First-principles data

According to HSE06+D3(BJ), ZrSn2Te6 [R-3] has an E_form of -0.37 eV per atom. At the PBEsol level, MgZn2SSeTe [P1] shows an E_form of -0.76 eV per atom. At the r²SCAN level, Ag2CdSnSe4 [I-42m] shows a lowest ω_opt(Γ) (< 0 if imaginary) of 27.39 1/cm, an average κ_L at 300 K of 0.717 W m⁻¹ K⁻¹, a basal-plane (⊥ c) lattice thermal conductivity at T = 300 K of 0.774 W m⁻¹ K⁻¹, a lattice thermal conductivity in the c direction at 300 K of 0.603 W m⁻¹ K⁻¹ and an orientation-averaged phonon thermal conductivity at 300 K for isotopically pure material of 0.719 W m⁻¹ K⁻¹. According to PBEsol, Rb3CuI2 [Immm] (remark: doubtful) has an electron band mass of 0.70 m_e.